First-principles data

We ran HSE on F on C's site next to Ti on Si's site in 4H-SiC (space group P63mc) and found that its pairing energy ((F<sub>C</sub>-Ti<sub>Si</sub>)<sup>3+</sup> from F<sub>C</sub><sup>3+</sup> + Ti<sub>Si</sub><sup>0</sup>, positive if bound) is 0.75 eV, its pairing energy ((F<sub>C</sub>-Ti<sub>Si</sub>)<sup>1+</sup> from F<sub>C</sub><sup>1+</sup> + Ti<sub>Si</sub><sup>0</sup>, positive if bound) is 0.88 eV, its pairing energy ((F<sub>C</sub>-Ti<sub>Si</sub>)<sup>0</sup> from F<sub>C</sub><sup>0</sup> + Ti<sub>Si</sub><sup>0</sup>, positive if bound) is 1.80 eV and its pairing energy ((F<sub>C</sub>-Ti<sub>Si</sub>)<sup>1-</sup> from F<sub>C</sub><sup>0</sup> + Ti<sub>Si</sub><sup>1-</sup>, positive if bound) is 2.28 eV.
When Al at the Zn position paired with S at the O position in wurtzite zinc oxide (space group #186) is calculated with HSE, the pairing energy ((Al<sub>Zn</sub>-S<sub>O</sub>)<sup>1+</sup> from Al<sub>Zn</sub><sup>1+</sup> + S<sub>O</sub><sup>0</sup>, positive if bound) is -0.50 eV.
We ran r²SCAN on Te on As's site next to Te on As's site in CuAu-I ordered InGaAs2 (space group P-4m2) (an ordered alloy) and found that its pairing energy ((Te<sub>As</sub>-Te<sub>As</sub>)<sup>2+</sup> from Te<sub>As</sub><sup>1+</sup> + Te<sub>As</sub><sup>1+</sup>, positive if bound) is -0.25 eV.
When Ga at the Zr position paired with Si at the Zr position in monoclinic zirconia (space group #14) is calculated with r²SCAN (remark: some electrons of Ga_Zr–Si_Zr(-3) may be the host's own; the host may rearrange around Ga_Zr–Si_Zr(-3); some electrons of Si_Zr(-2) may be the host's own), the pairing energy ((Ga<sub>Zr</sub>-Si<sub>Zr</sub>)<sup>3-</sup> from Ga<sub>Zr</sub><sup>1-</sup> + Si<sub>Zr</sub><sup>2-</sup>, positive if bound) is 0.02 eV.
When Hf at the Si position paired with a native O interstitial in low quartz (silica) is calculated with PBE0, the pairing energy ((Hf<sub>Si</sub>-O<sub>i</sub>)<sup>0</sup> from Hf<sub>Si</sub><sup>0</sup> + O<sub>i</sub><sup>0</sup>, positive if bound) is 0.32 eV, the pairing energy ((Hf<sub>Si</sub>-O<sub>i</sub>)<sup>1-</sup> from Hf<sub>Si</sub><sup>0</sup> + O<sub>i</sub><sup>1-</sup>, positive if bound) is 0.91 eV and the pairing energy ((Hf<sub>Si</sub>-O<sub>i</sub>)<sup>2-</sup> from Hf<sub>Si</sub><sup>0</sup> + O<sub>i</sub><sup>2-</sup>, positive if bound) is 1.12 eV.
When Ca at the Hf position paired with Si at the Hf position in baddeleyite-type hafnium oxide is calculated with r²SCAN, the pairing energy ((Ca<sub>Hf</sub>-Si<sub>Hf</sub>)<sup>2-</sup> from Ca<sub>Hf</sub><sup>2-</sup> + Si<sub>Hf</sub><sup>0</sup>, positive if bound) is 0.69 eV.
We ran HSE on N at the O position paired with Sr at the La position in hexagonal lanthanum oxide (space group #164) (remark: N_O–Sr_La(+6) may not be converged; the host may rearrange around N_O(+7); N_O(+7) may not be converged) and found that its pairing energy ((N<sub>O</sub>-Sr<sub>La</sub>)<sup>6+</sup> from N<sub>O</sub><sup>7+</sup> + Sr<sub>La</sub><sup>1-</sup>, positive if bound) is 1.04 eV.
When Si on Al's site next to Y on Al's site in wurtzite AlN (space group P63mc) is calculated with PBE0, the pairing energy ((Si<sub>Al</sub>-Y<sub>Al</sub>)<sup>1+</sup> from Si<sub>Al</sub><sup>1+</sup> + Y<sub>Al</sub><sup>0</sup>, positive if bound) is 0.13 eV and the pairing energy ((Si<sub>Al</sub>-Y<sub>Al</sub>)<sup>1-</sup> from Si<sub>Al</sub><sup>1-</sup> + Y<sub>Al</sub><sup>0</sup>, positive if bound) is 0.59 eV.
When a substitutional S atom paired with a F interstitial in diamond-cubic germanium is calculated with r²SCAN, the pairing energy ((S<sub>Ge</sub>-F<sub>i</sub>)<sup>1+</sup> from S<sub>Ge</sub><sup>2+</sup> + F<sub>i</sub><sup>1-</sup>, positive if bound) is 1.13 eV and the pairing energy ((S<sub>Ge</sub>-F<sub>i</sub>)<sup>1-</sup> from S<sub>Ge</sub><sup>0</sup> + F<sub>i</sub><sup>1-</sup>, positive if bound) is 0.36 eV.
We ran r²SCAN on B at the Ga position paired with Li at the Ga position in wurtzite gallium nitride (remark: the host may rearrange around B_Ga–Li_Ga(+2)) and found that its pairing energy ((B<sub>Ga</sub>-Li<sub>Ga</sub>)<sup>2+</sup> from B<sub>Ga</sub><sup>1+</sup> + Li<sub>Ga</sub><sup>1+</sup>, positive if bound) is 0.15 eV.
When B at the Si position paired with a F interstitial in zinc-blende Si<sub>0.5</sub>Ge<sub>0.5</sub> (ordered arrangement of the alloy atoms) is calculated with r²SCAN (remark: B_Si–F_i(0) can rearrange into a lower defect; B_Si–F_i can rearrange into a lower defect; B_Si(-1) can rearrange into a lower defect; F_i(+1) can rearrange into a lower defect; F_i can rearrange into a lower defect), the pairing energy ((B<sub>Si</sub>-F<sub>i</sub>)<sup>0</sup> from B<sub>Si</sub><sup>1-</sup> + F<sub>i</sub><sup>1+</sup>, positive if bound) is 0.50 eV.
We ran r²SCAN on Al at the Zr position paired with Sc at the Hf position in monoclinic ordered Hf<sub>0.5</sub>Zr<sub>0.5</sub>O<sub>2</sub> (space group #7) (ordered arrangement of the alloy atoms) (remark: Al_Zr–Sc_Hf can rearrange into a lower defect) and found that its pairing energy ((Al<sub>Zr</sub>-Sc<sub>Hf</sub>)<sup>2-</sup> from Al<sub>Zr</sub><sup>1-</sup> + Sc<sub>Hf</sub><sup>1-</sup>, positive if bound) is -0.08 eV.
When Cl at the O position paired with a native O interstitial in corundum (alumina) is calculated with HSE (remark: Cl_O–O_i(+5) can rearrange into a lower defect; Cl_O–O_i(+5) has rearranged away from the named sites; Cl_O–O_i(+5) may not be converged; the host may rearrange around O_i(+2)), the pairing energy (E<sub>F</sub> at the VBM, positive if bound) is 0.12 eV.
We ran HSE on Be at the Ga position paired with a Ga vacancy in zinc-blende gallium arsenide (remark: Be_Ga–v_Ga can rearrange into a lower defect; v_Ga can rearrange into a lower defect) and found that its pairing energy (E<sub>F</sub> at midgap, positive if bound) is -0.37 eV and its pairing energy (E<sub>F</sub> at the CBM, positive if bound) is -0.92 eV.
We ran PBE0 on F at the O position paired with Ga at the Mg position in cubic magnesium oxide (space group #225) and found that its pairing energy ((F<sub>O</sub>-Ga<sub>Mg</sub>)<sup>2+</sup> from F<sub>O</sub><sup>1+</sup> + Ga<sub>Mg</sub><sup>1+</sup>, positive if bound) is -0.58 eV and its pairing energy ((F<sub>O</sub>-Ga<sub>Mg</sub>)<sup>0</sup> from F<sub>O</sub><sup>1+</sup> + Ga<sub>Mg</sub><sup>1-</sup>, positive if bound) is 1.41 eV.
When a beryllium divacancy in wurtzite beryllium oxide is calculated with r²SCAN (remark: v_Be–v_Be(-4) may not be converged; v_Be–v_Be can rearrange into a lower defect), the pairing energy ((V<sub>Be</sub>-V<sub>Be</sub>)<sup>4-</sup> from V<sub>Be</sub><sup>2-</sup> + V<sub>Be</sub><sup>2-</sup>, positive if bound) is -2.24 eV.
When a Si vacancy paired with a H interstitial in tetragonal zirconium silicate (space group #141) is calculated with HSE (remark: the host may rearrange around v_Si–H_i(+1); v_Si(0) can rearrange into a lower defect; the host may rearrange around v_Si(0); v_Si can rearrange into a lower defect), the pairing energy ((V<sub>Si</sub>-H<sub>i</sub>)<sup>1+</sup> from V<sub>Si</sub><sup>0</sup> + H<sub>i</sub><sup>1+</sup>, positive if bound) is 2.17 eV.
When Li at the Ga position paired with N at the O position in β-gallium oxide is calculated with HSE (remark: Li_Ga–N_O(+5) has rearranged away from the named sites; the host may rearrange around Li_Ga–N_O(+5); Li_Ga–N_O(+5) may not be converged), the pairing energy ((Li<sub>Ga</sub>-N<sub>O</sub>)<sup>5+</sup> from Li<sub>Ga</sub><sup>1+</sup> + N<sub>O</sub><sup>4+</sup>, positive if bound) is 3.85 eV.
When As on Si's site next to interstitial N in diamond cubic Si (space group Fd-3m) is calculated with HSE, the pairing energy (E<sub>F</sub> at the VBM, positive if bound) is -0.18 eV, the pairing energy (E<sub>F</sub> at midgap, positive if bound) is 0.56 eV, the pairing energy (E<sub>F</sub> at the CBM, positive if bound) is 0.85 eV and the pairing energy (neutral defects, positive if bound) is 1.13 eV.
When La on Ca's site next to interstitial H in CaF2 (space group Fm-3m) is calculated with HSE (remark: La_Ca–H_i(+2) is lower with its parts further apart), the pairing energy (Fermi level at the host's own trapped hole's level, positive if bound) is -1.26 eV and the pairing energy (E<sub>F</sub> at midgap, positive if bound) is -1.26 eV.
When F on O's site next to a vacancy of O in rutile SnO2 (space group P42/mnm) is calculated with HSE, the pairing energy (E<sub>F</sub> at the VBM, positive if bound) is -0.55 eV, the pairing energy (E<sub>F</sub> at midgap, positive if bound) is -0.55 eV, the pairing energy (E<sub>F</sub> at the CBM, positive if bound) is 0.36 eV and the pairing energy (neutral defects, positive if bound) is 0.36 eV.
When the nitrogen-vacancy (NV) center in diamond (carbon) is calculated with r²SCAN, the pairing energy ((N<sub>C</sub>-V<sub>C</sub>)<sup>1+</sup> from N<sub>C</sub><sup>1+</sup> + V<sub>C</sub><sup>0</sup>, positive if bound) is 2.07 eV, the pairing energy ((N<sub>C</sub>-V<sub>C</sub>)<sup>0</sup> from N<sub>C</sub><sup>1+</sup> + V<sub>C</sub><sup>1-</sup>, positive if bound) is 3.40 eV, the pairing energy ((N<sub>C</sub>-V<sub>C</sub>)<sup>1-</sup> from N<sub>C</sub><sup>0</sup> + V<sub>C</sub><sup>1-</sup>, positive if bound) is 4.07 eV and the pairing energy ((N<sub>C</sub>-V<sub>C</sub>)<sup>2-</sup> from N<sub>C</sub><sup>1-</sup> + V<sub>C</sub><sup>1-</sup>, positive if bound) is 3.82 eV.
We ran HSE on F on O's site next to a vacancy of Ti in anatase TiO2 (space group I41/amd) (remark: the host may rearrange around v_Ti(0)) and found that its pairing energy (E<sub>F</sub> at midgap, positive if bound) is 0.66 eV.
We ran PBE0 on interstitial O next to interstitial O in bixbyite In2O3 (space group Ia-3) and found that its pairing energy ((O<sub>i</sub>-O<sub>i</sub>)<sup>2+</sup> from O<sub>i</sub><sup>1+</sup> + O<sub>i</sub><sup>1+</sup>, positive if bound) is -0.06 eV, its pairing energy ((O<sub>i</sub>-O<sub>i</sub>)<sup>1+</sup> from O<sub>i</sub><sup>0</sup> + O<sub>i</sub><sup>1+</sup>, positive if bound) is 0.27 eV, its pairing energy ((O<sub>i</sub>-O<sub>i</sub>)<sup>0</sup> from O<sub>i</sub><sup>0</sup> + O<sub>i</sub><sup>0</sup>, positive if bound) is 0.20 eV and its pairing energy ((O<sub>i</sub>-O<sub>i</sub>)<sup>2-</sup> from O<sub>i</sub><sup>2-</sup> + O<sub>i</sub><sup>0</sup>, positive if bound) is 0.33 eV.
When a H interstitial paired with a H interstitial in zinc-blende indium phosphide (space group #216) is calculated with HSE, the pairing energy ((H<sub>i</sub>-H<sub>i</sub>)<sup>2+</sup> from H<sub>i</sub><sup>1+</sup> + H<sub>i</sub><sup>1+</sup>, positive if bound) is -0.29 eV and the pairing energy ((H<sub>i</sub>-H<sub>i</sub>)<sup>0</sup> from H<sub>i</sub><sup>1-</sup> + H<sub>i</sub><sup>1+</sup>, positive if bound) is 1.97 eV.
When Si on Sc's site next to a vacancy of O in cubic Sc2O3 (space group Ia-3) is calculated with HSE, the pairing energy ((Si<sub>Sc</sub>-V<sub>O</sub>)<sup>3+</sup> from Si<sub>Sc</sub><sup>1+</sup> + V<sub>O</sub><sup>2+</sup>, positive if bound) is 0.67 eV, the pairing energy ((Si<sub>Sc</sub>-V<sub>O</sub>)<sup>2+</sup> from Si<sub>Sc</sub><sup>1+</sup> + V<sub>O</sub><sup>1+</sup>, positive if bound) is 0.40 eV, the pairing energy ((Si<sub>Sc</sub>-V<sub>O</sub>)<sup>1+</sup> from Si<sub>Sc</sub><sup>1+</sup> + V<sub>O</sub><sup>0</sup>, positive if bound) is 0.51 eV, the pairing energy ((Si<sub>Sc</sub>-V<sub>O</sub>)<sup>1-</sup> from Si<sub>Sc</sub><sup>1-</sup> + V<sub>O</sub><sup>0</sup>, positive if bound) is 1.16 eV and the pairing energy ((Si<sub>Sc</sub>-V<sub>O</sub>)<sup>3-</sup> from Si<sub>Sc</sub><sup>1-</sup> + V<sub>O</sub><sup>1-</sup> + e⁻, positive if bound) is 1.87 eV.
When N at the O position paired with an O vacancy in α-quartz germanium dioxide (space group #152) is calculated with HSE (remark: N_O–v_O(-1) has rearranged away from the named sites), the pairing energy (E<sub>F</sub> at the CBM, positive if bound) is 0.66 eV.
We ran HSE on a Te vacancy paired with a H interstitial in zinc-blende cadmium telluride and found that its pairing energy ((V<sub>Te</sub>-H<sub>i</sub>)<sup>3+</sup> from V<sub>Te</sub><sup>2+</sup> + H<sub>i</sub><sup>1+</sup>, positive if bound) is -0.55 eV, its pairing energy ((V<sub>Te</sub>-H<sub>i</sub>)<sup>1+</sup> from V<sub>Te</sub><sup>0</sup> + H<sub>i</sub><sup>1+</sup>, positive if bound) is 1.57 eV and its pairing energy ((V<sub>Te</sub>-H<sub>i</sub>)<sup>1-</sup> from V<sub>Te</sub><sup>0</sup> + H<sub>i</sub><sup>1-</sup>, positive if bound) is 1.30 eV.
When Al at the Si position paired with Y at the Hf position in zircon-type hafnium silicate is calculated with PBE0 (remark: the host may rearrange around Al_Si–Y_Hf(+1)), the pairing energy ((Al<sub>Si</sub>-Y<sub>Hf</sub>)<sup>1+</sup> from Al<sub>Si</sub><sup>1+</sup> + Y<sub>Hf</sub><sup>0</sup>, positive if bound) is 0.57 eV.
We ran r²SCAN on a molybdenum–sulfur divacancy in 2H-molybdenum disulfide (remark: v_Mo–v_S(-3) may not be converged) and found that its pairing energy ((V<sub>Mo</sub>-V<sub>S</sub>)<sup>3-</sup> from V<sub>Mo</sub><sup>2-</sup> + V<sub>S</sub><sup>1-</sup>, positive if bound) is 1.58 eV.